Simulation summary

[HSE] oxygen vacancy with incorporated hydrogen near the interface between amorphous HfO₂ and the amorphous In₃GaZn₂O₈ beneath it, 6.4 Å into the amorphous In3GaZn2O8 from interface 1 (remark: one site in one model; the passivant doesn't stay bonded at the defect): spin-only total magnetic moment of the supercell, charge state +1 = 0.00 μB, shortest bond length of the H atom, to O, charge state +1 = 0.976 angstrom, net atomic charge on the H atom from IAO population analysis, charge state +1 = 0.36 e